First-principles data

## gas-phase protolysis Rh(acac)3 + HCl → Rh(acac)2Cl + Hacac, Hacac: acetylacetone (enol), acac: acetylacetonate
PW6B95-D3(BJ)//ωB97X-D3(BJ) results
remark: the same calculation in ωB97M-V missed its lab check on transition metals' reaction enthalpies
Δ_rH(298 K): 70.4 kJ/mol

## the gas-phase reaction La(iPr)3 → LaH(iPr)2 + propene
r2SCAN-D4//PBE0-D3(BJ) results
remark: not checked against measurements
ΔH_rxn at 298 K: 117.4 kJ/mol

## homogeneous gas reaction MoO₂Br₂ + Si₂H₆ → MoO(SiH₃O)(SiH₃)Br₂ (addition route)
PW6B95-D3(BJ)//ωB97X-D3(BJ) results
remark: not checked against measurements
Δ_rH(298 K): -69.1 kJ/mol

## gas-phase ligand exchange between RhF₆ and BH₃ to form RhHF₅ and BH₂F
CCSD(T)//ωB97X-D3(BJ) results
remark: not checked against measurements; a large T1 diagnostic; a species has a lower, rearranged form
Δ_rH(298 K): -192.9 kJ/mol

## gas-phase reaction of WCl₅ with CH₃CH(CH₃)OH to form W(CH₃CH(CH₃)O)Cl₄ by proton transfer and HCl elimination
PBE0-D3(BJ)//ωB97X-D3(BJ) results
remark: the same calculation in ωB97M-V missed its lab check on transition metals' reaction enthalpies; strong spin-orbit coupling is left out
Δ_rH(298 K): -50.0 kJ/mol

## gas-phase reaction Zn(vinyl)Cl → ZnHCl + C2H2
CCSD(T)//PBE0-D3(BJ) results
remark: not checked against measurements
ΔH_rxn at 298 K: 163.2 kJ/mol

## gas-phase ligand exchange between MoO₂Cl₂ and AlH₃ to form MoH(O)₂Cl and AlH₂Cl
ωB97M-V//ωB97X-D3(BJ) results
remark: not checked against measurements
Δ_rH(298 K): -42.7 kJ/mol
molar Gibbs energy change on reaction at 100 °C and a pressure of 1 bar: -51.2 kJ/mol
molar Gibbs energy change on reaction at 200 °C and a pressure of 1 bar: -53.5 kJ/mol
molar Gibbs energy change on reaction at 300 °C and a pressure of 1 bar: -55.7 kJ/mol
molar Gibbs energy change on reaction at 400 °C and a pressure of 1 bar: -58.0 kJ/mol

## gas-phase ligand exchange between VOCl₃ and Si₂H₆ to form VH(O)Cl₂ and SiH₃SiH₂Cl
CCSD(T)//ωB97X-D3(BJ) results
remark: not checked against measurements
Δ_rH(298 K): 47.6 kJ/mol

## the gas-phase reaction Al(C2H5)2(CH3) → Al(C2H5)(CH2)(CH3) + CH3
ωB97M(2)//PBE0-D3(BJ) results
remark: not checked against measurements
Δ_rH(298 K): 346.5 kJ/mol

## gas-phase reaction TiCp(OiPr)3 → TiCpH(OiPr)2 + Me2CO
r2SCAN-D4//PBE0-D3(BJ) results
remark: not checked against measurements
ΔH_rxn at 298 K: 185.0 kJ/mol

## the gas-phase silylation SiH(CH3)3 + SiH4 → CH3Si(CH3)2SiH3 + H2
r2SCAN-D4//ωB97X-D3(BJ) results
remark: not checked against measurements
Δ_rH(298 K): 10.1 kJ/mol

## gas-phase oxidative addition of SiH₂Cl₂ to Ir(acac) to give Ir(SiH₂Cl)(acac)Cl, acac: acetylacetonate
PBE0-D3(BJ)//ωB97X-D3(BJ) results
remark: the same calculation in ωB97M-V missed its lab check on transition metals' reaction enthalpies
Δ_rH(298 K): -249.6 kJ/mol

## gas-phase reaction Zn(C2H5)Cl → ZnHCl + C2H4
r2SCAN+rVV10//PBE0-D3(BJ) results
remark: not checked against measurements
Δ_rH(298 K): 115.1 kJ/mol

## gas-phase reaction LaBr3 + NH3 → LaBr2(NH2) + HBr
PBE0-D3(BJ) results
remark: not checked against measurements
ΔH_rxn at 298 K: 121.2 kJ/mol
ΔS of reaction at T = 298 K and p = 1 bar: 12 J/(mol K)

## gas-phase reaction SiH(CH3)3 → Si(CH3)3 + H
rev-vdW-DF2//PBE0-D3(BJ) results
remark: not checked against measurements
Δ_rH(298 K): 384.0 kJ/mol

## the gas-phase protolysis SiCl4 + H2O → SiCl3OH + HCl
PW6B95-D3(BJ)//ωB97X-D3(BJ) results
Δ_rH(298 K): -19.4 kJ/mol

## the gas-phase reaction Zr(NHtBu)(OMe)3 → Zr(NH2)(OMe)3 + Me2C=CH2
r2SCAN-D4//PBE0-D3(BJ) results
remark: not checked against measurements
ΔH_rxn at 298 K: 69.8 kJ/mol

## gas-phase reaction cyclo[CH2CH2CH2CH2CH2CH2CHCH] → cyclo[CH2CH2CH2CHCHCH2CHCH] + H2
ωB97M(2)//PBE0-D3(BJ) results
remark: not checked against measurements
Δ_rH(298 K): 111.8 kJ/mol

## the gas-phase reaction Al(MeCp)Cl2 → AlHCl2 + cyclo[C(CH2)CHCHCHCH]
PBE0-D3(BJ) results
remark: not checked against measurements
Δ_rH(298 K): 222.0 kJ/mol
molar reaction entropy at 298 K, 1 bar: 166 J/(mol K)

## the gas-phase reaction PdCp(allyl) + NH3 → PdCp(NH2) + propene
r2SCAN-D4//PBE0-D3(BJ) results
remark: not checked against measurements; a ground state's spin is unsure
ΔH_rxn at 298 K: 150.7 kJ/mol

## gas-phase reaction Al(dmap)(CH3)2 → Al(CH3)2 + dmap, dmap: 1-dimethylamino-2-propoxide
optB88-vdW//PBE0-D3(BJ) results
remark: not checked against measurements
Δ_rH(298 K): 509.7 kJ/mol

## gas-phase reaction Si(CH3)3(OCH3) + Si(NH2)4 → Si(CH3)3(NHSi(NH2)3) + CH3OH, second reactant: a molecular model of an amino group; surface modeled: silicon nitride
PW6B95-D3(BJ)//ωB97X-D3(BJ) results
remark: not checked against measurements
Δ_rH(298 K): 34.9 kJ/mol

## homogeneous gas-phase protolytic reaction between SiF₄ and CH₃OH producing SiF₃OCH₃ and HF
r2SCAN-D4//ωB97X-D3(BJ) results
Δ_rH(298 K): 29.3 kJ/mol

## gas-phase protolysis Rh(C2H4)2(acac) + HCl → Rh(C2H4)2Cl + Hacac, Hacac: acetylacetone (enol), acac: acetylacetonate
r2SCAN-D4//ωB97X-D3(BJ) results
remark: the same calculation in ωB97M-V missed its lab check on transition metals' reaction enthalpies
Δ_rH(298 K): 56.9 kJ/mol